Calculated properties

compound, space group, method, result
C16H18Cu3N2O18P4, P-1, r2SCAN+rVV10 shifted to the HSE06 gap, long-wavelength index of refraction 1.69; optical permittivity ε_opt 2.87; 589 nm refractive index 1.72; double refraction at long wavelengths 0.254; birefringence value (Δn) at λ = 589 nm 0.286; V-number 34
Na2CeTiCl8, P2/m, r2SCAN+U+rVV10 shifted to the HSE06 gap, long-wavelength index of refraction 1.70; optical permittivity ε_opt 2.89; 589 nm refractive index 1.73; double refraction at long wavelengths 0.092; birefringence value (Δn) at λ = 589 nm 0.101; V-number 39
W2MoSe4S2, P3m1, r2SCAN+rVV10 shifted to the HSE06 gap, long-wavelength index of refraction 3.45; optical permittivity ε_opt 11.9; 589 nm refractive index 4.32; double refraction at long wavelengths 0.749; birefringence value (Δn) at λ = 589 nm 1.559; energy at which direct absorption first reaches 1 per micrometre 1.74 eV
TlCrP2S7, C2, r2SCAN shifted to the HSE06 gap, long-wavelength index of refraction 2.40; optical permittivity ε_opt 5.78; 589 nm refractive index 2.56; double refraction at long wavelengths 0.165; birefringence value (Δn) at λ = 589 nm 0.219; V-number 11
Ca2Mn2O2SeS, Cm, r2SCAN shifted to the HSE06 gap, long-wavelength index of refraction 2.17; optical permittivity ε_opt 4.72; 589 nm refractive index 2.28; double refraction at long wavelengths 0.116; birefringence value (Δn) at λ = 589 nm 0.154; V-number 15
pyrite-type zinc disulfide, -, r2SCAN shifted to the HSE06 gap, long-wavelength index of refraction 2.63; optical permittivity ε_opt 6.94; 589 nm refractive index 2.79; energy at which direct absorption first reaches 1 per micrometre 3.15 eV; computed blueshift of the absorption onset from the bandgap 0.65 eV; energy at which direct absorption first reaches 10 per micrometre 3.42 eV
Rb2HgAuI6, C2/m, r2SCAN+rVV10 shifted to the HSE06 gap, long-wavelength index of refraction 2.88; optical permittivity ε_opt 8.32; 589 nm refractive index 2.68; double refraction at long wavelengths 1.404; birefringence value (Δn) at λ = 589 nm 0.711; energy at which direct absorption first reaches 1 per micrometre 0.79 eV
Tl3TmY2Te6, C2/m, r2SCAN+rVV10 shifted to the HSE06 gap, long-wavelength index of refraction 2.99; optical permittivity ε_opt 8.93; 589 nm refractive index 3.46; double refraction at long wavelengths 0.086; birefringence value (Δn) at λ = 589 nm 0.093; energy at which direct absorption first reaches 1 per micrometre 2.41 eV
Bi(SeO3)Cl, Pnma, r2SCAN shifted to the HSE06 gap+SOC, long-wavelength index of refraction 2.09; optical permittivity ε_opt 4.38; 589 nm refractive index 2.17; double refraction at long wavelengths 0.116; birefringence value (Δn) at λ = 589 nm 0.138; V-number 19
Na2PdH4, I4/mmm, r2SCAN shifted to the HSE06 gap, long-wavelength index of refraction 1.86; optical permittivity ε_opt 3.46; 589 nm refractive index 1.94; double refraction at long wavelengths 0.036; birefringence value (Δn) at λ = 589 nm 0.005; V-number 15
Nb2Ru3Si2, R3m, r2SCAN shifted to the HSE06 gap, long-wavelength index of refraction 4.75; optical permittivity ε_opt 22.6; 589 nm refractive index 6.46; double refraction at long wavelengths 0.092; birefringence value (Δn) at λ = 589 nm 0.435; energy at which direct absorption first reaches 1 per micrometre 1.24 eV
CsNa2AuO2, Pnnm, r2SCAN shifted to the HSE06 gap, long-wavelength index of refraction 1.91; optical permittivity ε_opt 3.64; 589 nm refractive index 1.97; double refraction at long wavelengths 0.103; birefringence value (Δn) at λ = 589 nm 0.122; V-number 18